Calculated properties

At the r²SCAN+rVV10 level, a neutral vacancy on the O sublattice (next to 1 H) in H2CuFe2As2O10 in P-1 (34-atom simulation cell) (remark: not the ground state) shows a largest spin moment on one atom of 4.045 μB.
At the r²SCAN+D3(BJ)-ATM level, a neutral vacancy on the Rh sublattice in SrMg2Rh2 in I4/mmm (25-atom simulation cell) shows a density of states within about 0.4 eV of the Fermi level of 0.408 states/eV per atom.
At the DFT (r2SCAN) level, Zr4RhGe in I422 shows a density of states within about 0.4 eV of the Fermi level of 0.935 states/eV per atom.
At the MACE-MPA-0 (machine-learned potential) level, RuIrCu3Al5 in Cm shows a bulk modulus of 121 GPa.